Within Stillinger-Weber (force field), zinc-blende CdSe [#216] (uniaxially strained by +1.5% along [111]) is found to have a strain energy of 1.693 meV/atom and a longitudinal stress in uniaxial tension (+) or compression (−) of 1.309 GPa.
Within DFT (r2SCAN), A15 IrV3 (-2.4% biaxial strain parallel to (110)) is found to have a strain energy of 23.66 meV/atom and an average in-plane stress (σxx + σyy)/2 (tensile > 0) of -11.86 GPa.
Within GFN1-xTB (tight binding), AlGa5P2As4 [#25] (+5.4% shear, axes [010] and [001]) is found to have a strain energy of 8.146 meV/atom and a tangential stress of 2.180 GPa.
Within DFT (PBEsol), phenacite-type Ge3N4 (+3.6% shear, axes [1-100] and [11-20]) is found to have a strain energy of 3.460 meV/atom and a tangential stress of 2.458 GPa.
AuW3 [#223] (uniaxially strained by +1.6% along [111]) was studied in DFT (r2SCAN), where its strain energy equals 1.181 meV/atom and its longitudinal stress in uniaxial tension (+) or compression (−) equals 1.812 GPa.
Within hybrid DFT (HSE06), Cu6Ba3SiGe2 [#12] (+0.75% biaxial strain parallel to (001)) (remark: doubtful) is found to have a strain energy of 1.338 meV/atom.
BaPt3Cu2 [P6/mmm] (+2.4% uniaxial strain along [0001], other dimensions held) was studied in PET-OMAD-S (machine-learned potential), where its strain energy equals 6.853 meV/atom and its longitudinal stress in uniaxial tension (+) or compression (−) equals 5.041 GPa.
ScHI2 [R3m] (+3% shear strain between [1-100] and [0001]) was studied in PET-OMat-S+D3(BJ) (machine-learned potential), where its strain energy equals 0.336 meV/atom and its tangential stress equals 0.160 GPa.
CoPt3 [Pm-3m] (-0.5% uniaxial strain along [001]) was studied in MEAM (force field), where its strain energy equals 0.159 meV/atom and its longitudinal stress in uniaxial tension (+) or compression (−) equals -0.707 GPa.
Within PET-MAD-S 1.6 (machine-learned potential), B2 RuAl [Pm-3m] (+4.5% shear strain between [001] and [110]) is found to have a strain energy of 10.64 meV/atom and a tangential stress of 5.701 GPa.
C9H5N [P-1] (+1.5% biaxial strain in the (001) plane) was studied in PET-OMAD-S+D3(BJ) (machine-learned potential), where its strain energy equals 0.163 meV/atom and its average in-plane stress (σxx + σyy)/2 (tensile > 0) equals 0.165 GPa.
Within PET-OMAD-S (machine-learned potential), Cu3AsS4 [#121] (-2.4% biaxial strain parallel to (100)) is found to have a strain energy of 5.332 meV/atom and an average in-plane stress (σxx + σyy)/2 (tensile > 0) of -2.006 GPa.
Within PET-OMat-S (machine-learned potential), CoFeCrYC [#47] (-4.5% equibiaxial strain in (001), other strain components zero) is found to have a strain energy of 61.38 meV/atom and an average in-plane stress (σxx + σyy)/2 (tensile > 0) of -20.16 GPa.
Within MACE-MPA-0 (machine-learned potential), Pr2O3 [#164] (-2.4% biaxial strain parallel to (11-20)) is found to have a strain energy of 9.312 meV/atom and an average in-plane stress (σxx + σyy)/2 (tensile > 0) of -3.962 GPa.
Within PET-MAD-S 1.6 (machine-learned potential), Hf2CAs [#194] (-1% biaxial strain parallel to (0001)) is found to have a strain energy of 3.001 meV/atom and an average in-plane stress (σxx + σyy)/2 (tensile > 0) of -3.105 GPa.
C31H19N3 [#9] (-1.5% biaxial strain parallel to (001)) was studied in PET-OMAD-S+D3(BJ) (machine-learned potential), where its strain energy equals 0.098 meV/atom and its average in-plane stress (σxx + σyy)/2 (tensile > 0) equals -0.159 GPa.
Within DFT (r2SCAN), okayamalite (Ca2B2SiO7) (uniaxially strained by -1% along [100]) is found to have a strain energy of 0.957 meV/atom and a longitudinal stress in uniaxial tension (+) or compression (−) of -2.704 GPa.
Within GAM, AlCoMnTa [#216] (+2.4% equibiaxial strain in (110), other strain components zero) is found to have a strain energy of 20.80 meV/atom and an average in-plane stress (σxx + σyy)/2 (tensile > 0) of 10.73 GPa.
Cd5Hg3S8 [P3m1] (-0.8% biaxial strain in the (11-20) plane) was studied in DFT (PBEsol), where its strain energy equals 0.897 meV/atom and its average in-plane stress (σxx + σyy)/2 (tensile > 0) equals -0.613 GPa.
Ru7Ti2 [#69] (uniaxially strained by +0.5% along [001]) was studied in CHGNet 0.3.0 (machine-learned potential), where its strain energy equals 0.181 meV/atom and its longitudinal stress in uniaxial tension (+) or compression (−) equals 0.807 GPa.
NiCo2Fe5 [#139] (+2% equibiaxial strain in (001), other strain components zero) was studied in PET-OMat-S (machine-learned potential), where its strain energy equals 10.35 meV/atom and its average in-plane stress (σxx + σyy)/2 (tensile > 0) equals 7.042 GPa.
H3GaNF3 [Aem2] (+2.25% biaxial strain in the (010) plane, other dimensions held) was studied in PET-OMat-S+D3(BJ) (machine-learned potential), where its strain energy equals 3.173 meV/atom and its average in-plane stress (σxx + σyy)/2 (tensile > 0) equals 2.330 GPa.
AlCoMn2 [#216] (+0.75% biaxial strain parallel to (110)) was studied in MACE-MPA-0 (machine-learned potential), where its strain energy equals 1.150 meV/atom and its average in-plane stress (σxx + σyy)/2 (tensile > 0) equals 2.088 GPa.
Within SevenNet-l3i5 (machine-learned potential), ordered In0.5Al0.5Te [#8] (uniaxially strained by +1.5% along [100]) is found to have a strain energy of 0.740 meV/atom and a longitudinal stress in uniaxial tension (+) or compression (−) of 0.475 GPa.
Within MACE-MPA-0 (machine-learned potential), VMnInF6 [#149] (uniaxially strained by -1.2% along [11-20]) is found to have a strain energy of 0.332 meV/atom and a longitudinal stress in uniaxial tension (+) or compression (−) of -0.479 GPa.
ZrAg2MgSe4 [#82] (+3.6% equibiaxial strain in (001), other strain components zero) was studied in CHGNet 0.3.0+D3(BJ) (machine-learned potential), where its strain energy equals 18.71 meV/atom and its average in-plane stress (σxx + σyy)/2 (tensile > 0) equals 3.056 GPa.
CoIn3 [P42/mnm] (-0.8% biaxial strain in the (100) plane) was studied in PET-MAD-S 1.6 (machine-learned potential), where its strain energy equals 1.050 meV/atom and its average in-plane stress (σxx + σyy)/2 (tensile > 0) equals -1.047 GPa.
AlNiPdTi [#187] (+2% biaxial strain parallel to (10-10)) was studied in EAM (force field), where its strain energy equals 3.930 meV/atom and its average in-plane stress (σxx + σyy)/2 (tensile > 0) equals 1.906 GPa.
Sn2CoLa6 [#189] (+1.5% biaxial strain parallel to (0001)) was studied in PET-OMat-S (machine-learned potential), where its strain energy equals 0.771 meV/atom and its average in-plane stress (σxx + σyy)/2 (tensile > 0) equals 0.253 GPa.
Within GFN1-xTB (tight binding), beta-Sn [#141] (uniaxially strained by +2.4% along [001]) is found to have a strain energy of 10.81 meV/atom and a longitudinal stress in uniaxial tension (+) or compression (−) of 5.910 GPa.
Within MACE-MPA-0+D3(BJ) (machine-learned potential), Pb2HgMgAs4 [#82] (+1% biaxial strain parallel to (001)) is found to have a strain energy of 0.489 meV/atom and an average in-plane stress (σxx + σyy)/2 (tensile > 0) of 0.268 GPa.
La2Au2CuPt3 [Cm] (-1.2% biaxial strain in the (001) plane) was studied in DFT (r2SCAN), where its strain energy equals 2.704 meV/atom and its average in-plane stress (σxx + σyy)/2 (tensile > 0) equals -1.682 GPa.